yttrium indium sulfide (Y$_3$InS$_6$) in Pnnm was studied in r2SCAN, where its non-SOC r2SCAN band gap equals 1.38 eV.